{"compound": "low-density a-InGaZnO4 model with ρ = 5.53 g·cm⁻³", "system": "O atom (bonded to 1 In and 2 Ga at 1.81 to 2.15 Å), quenched, defect-free, sample ID 5", "method": "r²SCAN", "remark": "such values missed their lab check; a learned potential made the glass", "¹⁷O C_Q [MHz]": 5.66, "quadrupolar asymmetry parameter η_Q": 0.45}
{"compound": "clean (100) surface of copper", "system": "etch step CHF3(g) → CHF2 (on 1 Cu) + F (on 3 Cu) (CHF3 breaking its C-F bond), A = 1.01 nm² per surface cell", "method": "rev-vdW-DF2//r²SCAN+rVV10", "remark": "not checked against measurements", "ΔE_ads before reaction (negative if bound) [eV]": -0.13, "energy change from the separated reactants to the product [eV]": 0.17}
{"compound": "a-TiO2", "system": "reaction Ti-O + H2O → Ti-OH + H-O of one molecule with one Ti-O bond, one typical bond, r = 1.77 Å, θ(Ti–O–Ti) = 155°, nearest neighbors of attacked Ti: 6 O, of leaving O: 2 Ti", "method": "r²SCAN+rVV10", "remark": "a learned potential made the glass; other bonds change too", "change in zero-point energy on forming the prereaction complex from the gas-phase molecule and the empty glass [eV]": 0.14}
{"compound": "monoclinic P21/c phase of Hf0.5Zr0.5O2 with 6.25 cat.% Y, a compensating O-vacancy site fraction of 1.56% and an uncompensated one of 1.56%", "system": "no applied stress, one SQS realization with cell contents Hf15Zr15Y2O62", "method": "HSE06 on r²SCAN+rVV10 geometries", "remark": "not checked against measurements; a structure wasn't relaxed in its final electronic state", "total energy relative to the ferroelectric orthorhombic phase (Pca21) [meV per formula unit]": -50.8}
{"compound": "gas-phase reaction Cu(hfac)2(NH2Me) → Cu(hfac)2 + MeNH2", "system": "hfac: hexafluoroacetylacetonato", "method": "a collision-limit estimate on r²SCAN-D4//PBE0-D3(BJ)", "remark": "not checked against measurements", "log10 of the upper limit to the high-pressure-limit rate constant (s⁻¹) at 200 °C": 9.7, "log10 of the upper limit to the high-pressure-limit rate constant (s⁻¹) at 300 °C": 11.1, "log10 of the upper limit to the high-pressure-limit rate constant (s⁻¹) at 400 °C": 12.0}
{"compound": "polar orthorhombic (Pca21) ZrO2 with Ce on 6.25% of the cation sites", "system": "(001) film at -2% biaxial strain, one quasi-random Zr30Ce2O64 cell, lowest unconstrained path found for polarization reversal in 32 formula units", "method": "HSE06 on r²SCAN+rVV10 geometries", "calculated band gap (at the transition state) [eV]": 4.13}
{"compound": "single Re atom on suspended single-layer 1H-TaS2 with one V_S in the top face", "method": "RPBE on rev-vdW-DF2 geometries", "remark": "the same calculation in r2SCAN+rVV10 missed its lab check; a second code binds it more weakly", "adsorption energy at the most stable site, relative to the isolated atom (positive = bound) [eV]": 4.53, "saddle-point energy for passing through, measured from the free-atom limit [eV]": -2.35}
{"compound": "one Sb atom on a perfect, vacancy-free 1H-MoTe2 ML sheet (freestanding)", "method": "RPBE on r²SCAN+rVV10 geometries", "remark": "the same calculation in r2SCAN+rVV10 missed its lab check", "adsorption energy at the most stable site, relative to the isolated atom (positive = bound) [eV]": -0.02, "saddle-point energy for passing through, measured from the free-atom limit [eV]": 3.07}